Simulation summary

TiO2 in the amorphous state, reaction Ti-O + HF → Ti-F + H-O of one molecule with one Ti-O bond, initial structure without the molecule, one site selected for a low TS, d(Ti–O) = 1.78 Å, ∠Ti–O–Ti = 131°, neighbors: 5 O (attacked Ti), 2 Ti (leaving O); r2SCAN+rVV10 (remark: a learned potential made the glass); QTAIM charge of the attacked Ti center 2.29 e; AIM charge on the departing oxygen atom -1.05 e